Calculated properties

With r²SCAN+rVV10, we obtain for Au on Mg's site in MgZnSe2 in P-4m2 (an ordered alloy) a closest gold–selenium distance, charge state 0 of 2.55 Å, a displacement of Au from the lattice site in charge state 0 of 0.04 Å, a closest gold–selenium distance, charge state -1 of 2.60 Å and a displacement of Au from the lattice site in charge state -1 of 0.04 Å.